First-principles data

Crystal & Symmetry & System & Theory & Remark & Result \\
\hline
amorphous InGaZnO4 generated with a cooling rate of 270 K/ps & - & Ga atom (neighbours O at 1.85, 1.87 and 1.93 Å; H at 1.57 Å; nearest metal Zn at 3.00 Å; 1.57 Å from the defect) at an O vacancy holding one H (charge -1; as H on metal; the missing O was bonded to 2 In, 1 Ga and 1 Zn; nearest metals In at 1.9 Å, Ga at 1.9 Å, Zn at 2.0 Å, In at 2.7 Å and Ga at 3.6 Å) & HSE06 ΔSCF on r2SCAN geometries & not checked against measurements; a learned potential made the glass; it may ionize in a larger cell; metals trap two of the electrons, and in HSE06 such forms are almost never as stable as charge +1; without the cell's charged background, about 0.2 eV higher per unit of positive charge & core-level Ga 2p binding-energy shift (relative to its element's mean in the defect-free film) 0.01 eV \\
beta-gallium sesquioxide & C2/m & (N_O–Ga_i) defect complex, charge 0, on the O site with 3 Ga at 1.84 to 1.94 Å, atom: Ga with 3 O at 1.88 to 2.15 Å, 1 N at 1.93 Å and 1 Ga at 2.23 Å, part of the defect & r2SCAN ΔSCF & such values missed their lab check, which had only other elements & core-level Ga 2p binding-energy shift (relative to the mean over Ga's sites in the perfect crystal) -0.91 eV; initial-state part of the Ga 2p shift (relative to the mean over Ga's sites in the perfect crystal) -0.17 eV; final-state (screening) part of the Ga 2p shift (relative to the mean over Ga's sites in the perfect crystal) -0.74 eV \\